{"compound": "TaInS2", "space_group": "P-6m2", "system": "+1% uniaxial strain along [1-100]", "method": "r2SCAN+SOC", "average DOS within approximately ±0.2 eV of the Fermi level [states/eV per atom]": 0.304, "Fermi velocity averaged over the Fermi surface [10⁵ m/s]": 5.324}